First-principles data

crystal; space group; case; theory; theoretical VBM–CBM gap [eV]
AlN2Sc; C2/m, #12; +3% shear strain between [010] and [100]; RPBE; 0.8